{"compound": "gallium nitride (GaN)", "system": "nearest-neighbor In_Ga–Li_Ga pair, charge -2, Cs symmetry, local vibrational mode: the 9th highest of 9, in a phonon gap", "method": "r2SCAN meta-GGA", "share of the mode's kinetic energy (on the defect's Li)": 0.29, "share of the mode's kinetic energy (on an N 2.02 Å from the defect's Li)": 0.26, "share of the mode's kinetic energy (on a nearby Ga, the higher in share of 2 such)": 0.07, "share of the mode's kinetic energy (on a nearby Ga, the lower in share of 2 such)": 0.07, "share of the mode's kinetic energy (on an N 2.03 Å from the defect's Li)": 0.04, "share of the mode's kinetic energy (on an N 1.99 Å from the defect's Li)": 0.04}
{"compound": "orthorhombic hafnium oxide (HfO2)", "space_group": "Pca21", "system": "nearest-neighbor V_Hf–H_i pair, charge -1, C1 symmetry, local vibrational mode: the 2nd highest of 3, a bend or wag of H across its bond to O", "method": "r2SCAN meta-GGA", "share of the mode's kinetic energy (on the defect's H)": 0.92, "share of the mode's kinetic energy (on an O 0.98 Å from the defect's H)": 0.07}
{"compound": "indium phosphide (InP)", "system": "nearest-neighbor Cd_In–P_In pair, charge -1, C1 symmetry, local vibrational mode: the highest of 10", "method": "r2SCAN meta-GGA", "share of the mode's kinetic energy (on the defect's P)": 0.53, "share of the mode's kinetic energy (on a P 2.23 Å from the defect's P)": 0.30, "share of the mode's kinetic energy (on a P 2.26 Å from the defect's P)": 0.13, "angle of the motion from a ⟨110⟩ direction (for the defect's P) [degrees]": 11}
{"compound": "alpha-quartz germanium dioxide", "system": "nearest-neighbor H_i–H_i pair, charge 0, C2 symmetry, local vibrational mode: the 3rd highest of 5, a rattling of H2 mixed with its rotation, which is far from harmonic, in a phonon gap", "method": "r2SCAN meta-GGA", "share of the mode's kinetic energy (on one of the defect's two H)": 0.83, "share of the mode's kinetic energy (on the other of the defect's two H)": 0.13, "angle of the motion from the c axis (for one of the defect's two H) [degrees]": 70}
{"compound": "hexagonal lanthanum oxide", "system": "nearest-neighbor Al_La–F_O pair, charge +1, at a 6-fold site of O, Cs symmetry, local vibrational mode: the 3rd highest of 4, mostly of atoms other than the defect's Al and F", "method": "r2SCAN meta-GGA", "share of the mode's kinetic energy (on an O 1.81 Å from the defect's Al)": 0.41, "share of the mode's kinetic energy (on an O 1.80 Å from the defect's Al, the highest in share of 3 such)": 0.18, "share of the mode's kinetic energy (on an O 1.80 Å from the defect's Al, the 2nd highest in share of 3 such)": 0.17, "share of the mode's kinetic energy (on an O 1.80 Å from the defect's Al, the 3rd highest in share of 3 such)": 0.17, "share of the mode's kinetic energy (on the defect's Al)": 0.05}
{"compound": "4H-silicon carbide", "system": "pair made of vanadium at the Si position and a H interstitial defect, 4H polytype, charge -1, nearly C3v symmetry, local vibrational mode: the 3rd highest of 3", "method": "r2SCAN meta-GGA", "share of the mode's kinetic energy (on the defect's H)": 0.91, "angle of the motion from the c axis (for the defect's H) [degrees]": 90}
{"compound": "gallium arsenide (GaAs)", "system": "nearest-neighbor Mg_Ga–O_As pair, charge 0, Cs symmetry, local vibrational mode: the 4th highest of 4", "method": "r2SCAN meta-GGA", "remark": "may lie within the host's longitudinal optical band", "share of the mode's kinetic energy (on the defect's Mg)": 0.51, "share of the mode's kinetic energy (on an As 2.60 Å from the defect's Mg)": 0.08, "share of the mode's kinetic energy (on the defect's O)": 0.06, "share of the mode's kinetic energy (on an As 2.64 Å from the defect's Mg, the higher in share of 2 such)": 0.03, "share of the mode's kinetic energy (on an As 2.64 Å from the defect's Mg, the lower in share of 2 such)": 0.03, "share of the mode's kinetic energy (on a Ga 1.97 Å from the defect's O, the higher in share of 2 such)": 0.03}
{"compound": "zinc-blende SiGe", "space_group": "F-43m", "system": "B on Ge's site next to P on Ge's site, an ordered alloy, charge 0, Cs symmetry, local vibrational mode: the 2nd highest of 10", "method": "r2SCAN meta-GGA", "share of the mode's kinetic energy (on the defect's B)": 0.80, "share of the mode's kinetic energy (on a Si 2.10 Å from the defect's B, the highest in share of 3 such)": 0.08, "share of the mode's kinetic energy (on a Si 2.10 Å from the defect's B, the 2nd highest in share of 3 such)": 0.05, "share of the mode's kinetic energy (on a Si 2.10 Å from the defect's B, the 3rd highest in share of 3 such)": 0.05, "angle of the motion from a ⟨100⟩ direction (for the defect's B) [degrees]": 17}
{"compound": "zinc oxide (ZnO)", "system": "nearest-neighbor Cu_Zn–Si_Zn pair, charge +2, C1 symmetry, local vibrational mode: the highest of 4, mainly a stretch of O-Si", "method": "r2SCAN meta-GGA", "share of the mode's kinetic energy (on an O 1.64 Å from the defect's Si)": 0.53, "share of the mode's kinetic energy (on the defect's Si)": 0.43, "angle of the motion from the c axis (for the defect's Si) [degrees]": 70}